With DFT-LDA, we obtain for Sc5GeS4 in #87 a density of states within about 0.2 eV of the Fermi level of 0.449 states/eV per atom.

Calculations on MoPt3 in Pm-3m (+0.75% biaxial strain in the (001) plane) with DFT-LDA yield a density of states within about 0.2 eV of the Fermi level of 1.554 states/eV per atom, a mean Fermi velocity of 2.747 10⁵ m/s and a largest spin moment on one atom of 0.017 μB.

With GGA-PBEsol, we obtain for orthorhombic Ti3Sn a density of states within about 0.2 eV of the Fermi level of 0.958 states/eV per atom.

Calculations on MnPd4Cu3Ni in #42 (external pressure of 2 GPa) with r2SCAN meta-GGA yield a density of states within about 0.2 eV of the Fermi level of 0.450 states/eV per atom, a spin polarisation near the Fermi level of -35.43 % and a largest spin moment on one atom of 3.998 μB.